First-principles data

zinc blende AlN co-doped with 12.5% Li and 25% Si on the cation sites (zero pressure, one Al$_{30}$Si$_{12}$Li$_{6}$N$_{48}$ SQS) was studied in r²SCAN+rVV10, where its CN_eff(Al) equals 3.8, its mean interatomic distance from Al to its bonded neighbors equals 1.875 angstrom, its CN_eff(Li) equals 3.7, its mean interatomic distance from Li to its bonded neighbors equals 1.983 angstrom, its CN_eff(Si) equals 3.9 and its mean interatomic distance from Si to its bonded neighbors equals 1.763 angstrom.

lithium and phosphorus co-doped AlN, rocksalt phase, at 12.5% and 12.5% of the cation sites, respectively (zero pressure, one Al$_{36}$Li$_{6}$P$_{6}$N$_{48}$ SQS) was studied in r²SCAN+rVV10, where its CN_eff(Al) equals 5.7, its mean interatomic distance from Al to its bonded neighbors equals 2.005 angstrom, its CN_eff(P) equals 4.7, its mean interatomic distance from P to its bonded neighbors equals 1.779 angstrom, its CN_eff(Li) equals 5.6 and its mean interatomic distance from Li to its bonded neighbors equals 2.092 angstrom.

zinc and silicon co-doped Al$_{0.67}$Sc$_{0.33}$N, rocksalt phase, at 4.17% and 4.17% of the cation sites, respectively (zero pressure, one Al$_{28}$Sc$_{16}$Si$_{2}$Zn$_{2}$N$_{48}$ SQS) was studied in r²SCAN+rVV10, where its CN_eff(Al) equals 5.8, its mean interatomic distance from Al to its bonded neighbors equals 2.064 angstrom, its CN_eff(Sc) equals 5.9, its mean interatomic distance from Sc to its bonded neighbors equals 2.163 angstrom, its CN_eff(Zn) equals 5.8 and its mean interatomic distance from Zn to its bonded neighbors equals 2.173 angstrom.

zinc blende AlN co-doped with 4.17% Li and 8.33% Si on the cation sites (zero pressure, one Al$_{42}$Si$_{4}$Li$_{2}$N$_{48}$ SQS) was studied in r²SCAN+rVV10, where its CN_eff(Al) equals 3.9, its mean interatomic distance from Al to its bonded neighbors equals 1.884 angstrom, its CN_eff(Li) equals 4.0, its mean interatomic distance from Li to its bonded neighbors equals 2.021 angstrom, its CN_eff(Si) equals 3.9 and its mean interatomic distance from Si to its bonded neighbors equals 1.772 angstrom.

layered hexagonal (held flat) AlN with Li on 8.33% of the cation sites and Ti on 16.7% of the cation sites (stress-free, one quasi-random Al36Ti8Li4N48 cell) was studied in r²SCAN+rVV10, where its CN_eff(Al) equals 4.7, its mean interatomic distance from Al to its bonded neighbors equals 1.949 angstrom, its CN_eff(Ti) equals 4.7, its mean interatomic distance from Ti to its bonded neighbors equals 1.975 angstrom, its CN_eff(Li) equals 4.8 and its mean interatomic distance from Li to its bonded neighbors equals 2.064 angstrom.

planar-constrained hexagonal h-Al$_{0.67}$Sc$_{0.33}$N with 8.33% of the cations replaced by Mg and 8.33% by Si (zero pressure, one Al$_{24}$Sc$_{16}$Si$_{4}$Mg$_{4}$N$_{48}$ SQS) was studied in r²SCAN+rVV10, where its CN_eff(Al) equals 4.5, its mean interatomic distance from Al to its bonded neighbors equals 1.971 angstrom, its CN_eff(Sc) equals 4.8, its mean interatomic distance from Sc to its bonded neighbors equals 2.110 angstrom, its CN_eff(Si) equals 4.4 and its mean interatomic distance from Si to its bonded neighbors equals 1.863 angstrom.

Within r²SCAN+rVV10, zinc blende Al0.67Sc0.33N with C on 4.17% of the anion sites and O on 4.17% of the anion sites (zero pressure, one Al$_{32}$Sc$_{16}$C$_{2}$N$_{44}$O$_{2}$ SQS) is found to have a CN_eff(Al) of 4.0, a mean interatomic distance from Al to its bonded neighbors of 1.916 angstrom, a CN_eff(Sc) of 4.0, a mean interatomic distance from Sc to its bonded neighbors of 2.070 angstrom, a CN_eff(N) of 3.8 and a mean interatomic distance from N to its bonded neighbors of 1.950 angstrom.

planar-constrained hexagonal h-AlN with 16.7% of the cations replaced by Ca and 16.7% by Sn (zero pressure, one Al$_{32}$Ca$_{8}$Sn$_{8}$N$_{48}$ SQS) was studied in r²SCAN+rVV10, where its CN_eff(Al) equals 4.2, its mean interatomic distance from Al to its bonded neighbors equals 1.966 angstrom, its CN_eff(Ca) equals 4.8, its mean interatomic distance from Ca to its bonded neighbors equals 2.265 angstrom, its CN_eff(Sn) equals 4.6 and its mean interatomic distance from Sn to its bonded neighbors equals 2.104 angstrom.

lithium and tantalum co-doped AlN, rocksalt phase, at 12.5% and 12.5% of the cation sites, respectively (zero pressure, one Al$_{36}$Li$_{6}$Ta$_{6}$N$_{48}$ SQS) was studied in r²SCAN+rVV10, where its CN_eff(Al) equals 5.7, its mean interatomic distance from Al to its bonded neighbors equals 2.026 angstrom, its CN_eff(Ta) equals 5.6, its mean interatomic distance from Ta to its bonded neighbors equals 2.055 angstrom, its CN_eff(Li) equals 5.8 and its mean interatomic distance from Li to its bonded neighbors equals 2.131 angstrom.

Within r²SCAN+rVV10, planar-constrained hexagonal h-AlN with 8.33% of the cations replaced by Mg and 8.33% by Si (on a wurtzite-phase (0001) template at -3% epitaxial strain, single quasirandom Al$_{40}$Mg$_{4}$Si$_{4}$N$_{48}$ supercell) is found to have a CN_eff(Al) of 3.2, a mean interatomic distance from Al to its bonded neighbors of 1.763 angstrom, a CN_eff(Mg) of 3.5, a mean interatomic distance from Mg to its bonded neighbors of 1.879 angstrom, a CN_eff(Si) of 3.2 and a mean interatomic distance from Si to its bonded neighbors of 1.668 angstrom.